Simulation summary

Mn2La2SrO7 (I4mm) was studied in r2SCAN+U, where its logarithmic volume derivative of the magnetic moment equals 0.20 and its bulk modulus equals 155 GPa.
Within DFT-r2SCAN, Pt2PdCr (P4/mmm) is found to have a logarithmic volume derivative of the magnetic moment of 0.68 and a bulk modulus of 208 GPa.
Pt6MnMo (P4/mmm) was studied in DFT-r2SCAN, where its logarithmic volume derivative of the magnetic moment equals 0.24 and its bulk modulus equals 250 GPa.
Sc3ZnAl3 (Imm2) was studied in DFT-r2SCAN, where its logarithmic volume derivative of the magnetic moment equals 0.09 and its bulk modulus equals 80.6 GPa.
Pd7Fe (I4/mmm) was studied in DFT-r2SCAN, where its logarithmic volume derivative of the magnetic moment equals 0.16 and its bulk modulus equals 185 GPa.
Al3V2Ti3 (Immm) was studied in DFT-r2SCAN, where its logarithmic volume derivative of the magnetic moment equals 3.28 and its bulk modulus equals 119 GPa.
WV3 (Fm-3m) was studied in DFT-r2SCAN, where its logarithmic volume derivative of the magnetic moment equals 8.52 and its bulk modulus equals 189 GPa.
NiV6Sb (Pm-3) was studied in DFT-r2SCAN, where its logarithmic volume derivative of the magnetic moment equals 1.19 and its bulk modulus equals 188 GPa.
Within DFT-r2SCAN, Ni5Cu (P-6m2) is found to have a logarithmic volume derivative of the magnetic moment of 1.29 and a bulk modulus of 197 GPa.
V6Si5 (Ibam) was studied in DFT-r2SCAN, where its logarithmic volume derivative of the magnetic moment equals 7.71 and its bulk modulus equals 179 GPa.
Within DFT-r2SCAN, ZnFe4Hf (F-43m) is found to have a logarithmic volume derivative of the magnetic moment of 1.29 and a bulk modulus of 122 GPa.
Within r2SCAN+rVV10, CoCa2 (C2/m) is found to have a logarithmic volume derivative of the magnetic moment of 0.65 and a bulk modulus of 19.9 GPa.
Within DFT-r2SCAN, Ni5EuAs3 (Cmcm) is found to have a logarithmic volume derivative of the magnetic moment of 0.00 and a bulk modulus of 137 GPa.
Within DFT-r2SCAN, Co2Ca2Ge2C (C2/m) is found to have a logarithmic volume derivative of the magnetic moment of 2.84 and a bulk modulus of 80.3 GPa.
BiTi2Zr2Sb (I4mm) was studied in DFT-r2SCAN, where its logarithmic volume derivative of the magnetic moment equals 3.77 and its bulk modulus equals 111 GPa.
Within DFT-r2SCAN, GaCo3Mo2 (P6_3/mmc) is found to have a logarithmic volume derivative of the magnetic moment of 0.74 and a bulk modulus of 221 GPa.
Rh2YBa3O9 (P-3m1) was studied in DFT-r2SCAN, where its logarithmic volume derivative of the magnetic moment equals 0.08 and its bulk modulus equals 152 GPa.
Within DFT-r2SCAN, MgPtNbO6 (P42nm) is found to have a logarithmic volume derivative of the magnetic moment of 0.44 and a bulk modulus of 189 GPa.
Within DFT-r2SCAN, PdNi9Mn2 (P4/mmm) is found to have a logarithmic volume derivative of the magnetic moment of 0.47 and a bulk modulus of 194 GPa.
Within DFT-r2SCAN, SnInCo (Fddd) is found to have a logarithmic volume derivative of the magnetic moment of 8.58 and a bulk modulus of 72.9 GPa.
Pd4CoFe (P4/mmm) was studied in DFT-r2SCAN, where its logarithmic volume derivative of the magnetic moment equals 0.08 and its bulk modulus equals 174 GPa.
Within DFT-r2SCAN, Ta5Ti2 (I4/mmm) is found to have a logarithmic volume derivative of the magnetic moment of 3.53 and a bulk modulus of 161 GPa.
Within DFT-r2SCAN, ScCo5 (F-43m) is found to have a logarithmic volume derivative of the magnetic moment of 0.64 and a bulk modulus of 164 GPa.
Within DFT-r2SCAN, Pd2Y3La2 (C2/m) is found to have a logarithmic volume derivative of the magnetic moment of 2.33 and a bulk modulus of 47.7 GPa.